Calculated properties

r2SCAN+rVV10 gives Br₂I₂PdRb₂ (Pmm2, #25) an atomic volume of 39.8 Å³ per atom.
r2SCAN+U+rVV10 predicts that double perovskite AgBr₆Cs₂Fe has an atomic volume of 30.8 Å³ per atom.
r²SCAN predicts that La6MgFe2 (Immm) has an atomic volume of 30.8 Å³ per atom.
r²SCAN predicts that Ca₂Pd₂Pt (C2/c, #15) has an atomic volume of 20.5 Å³ per atom.